Calculated properties

We ran r²SCAN+rVV10 on the reaction Si-H + HBr → Si-Br + H2 of one molecule with one Si-H bond in hydrogenated amorphous silicon carbonitride (SiCN:H) with 21% H (modelled as Si46N32C26H28) (at one 1.49 Å bond picked for a low transition state, with the attacked Si bonded to 1 H and 3 C, and the leaving H to 1 Si, with the molecule beside it, before it reacts) (remark: the glass is a bond-switching model) and found that its atoms-in-molecules (AIM) charge on the Si undergoing attack is 2.72 e, its Bader effective charge of the departing H atom is -0.62 e, its q_Bader(Br of the molecule) is -0.31 e and its transferred-H Bader charge is 0.22 e.

When the reaction Si-O + HCl → Si-Cl + H-O of one molecule with one Si-O bond in B-doped silica glass with B/Si = 4/15 (simulated as Si30B8O72) (at one 1.62 Å bond picked as typical, with the attacked Si bonded to 4 O, and the leaving O to 2 Si at an angle of 151° to the bond, in the product) is calculated with r²SCAN+rVV10 (remark: the glass is a bond-switching model), the atoms-in-molecules (AIM) charge on the Si undergoing attack is 3.18 e, the Bader effective charge of the departing O atom is -1.48 e, the q_Bader(Cl of the molecule) is -0.75 e and the transferred-H Bader charge is 0.67 e.

When the reaction Si-O + H2O → Si-OH + H-O of one molecule with one Si-O bond in amorphous TiSi2O6 (at one 1.66 Å bond picked for a low transition state, with the attacked Si bonded to 4 O, and the leaving O to 1 Si and 1 Ti at an angle of 142° to the bond, in the product) is calculated with r²SCAN+rVV10 (remark: a learned potential made the glass; other bonds change too), the atoms-in-molecules (AIM) charge on the Si undergoing attack is 3.25 e, the Bader effective charge of the departing O atom is -1.20 e, the q_Bader(O of the molecule) is -1.46 e and the transferred-H Bader charge is 0.68 e.

We ran r²SCAN+rVV10 on the reaction Si-O + H2S → Si-SH + H-O of one molecule with one Si-O bond in OSG network (SiCOH) of composition Si30C10O55H30 with a third as many CH3 groups as silicon atoms (at one 1.62 Å bond picked as typical, with the attacked Si bonded to 4 O, and the leaving O to 2 Si at an angle of 137° to the bond, before the molecule comes) (remark: the glass is a bond-switching model) and found that its atoms-in-molecules (AIM) charge on the Si undergoing attack is 3.27 e and its Bader effective charge of the departing O atom is -1.63 e.

When the reaction Si-O + HBr → Si-Br + H-O of one molecule with one Si-O bond in SiOCN (amorphous, 11 at% H, model formula Si40O40N18C10H14) (at one 1.61 Å bond picked as typical, with the attacked Si bonded to 2 O, 1 N and 1 C, and the leaving O to 2 Si at an angle of 152° to the bond, at the transition state) is calculated with r²SCAN+rVV10 (remark: the glass is a bond-switching model; the attacked bond doesn't fully break), the atoms-in-molecules (AIM) charge on the Si undergoing attack is 2.99 e, the Bader effective charge of the departing O atom is -1.52 e, the q_Bader(Br of the molecule) is -0.69 e and the transferred-H Bader charge is 0.67 e.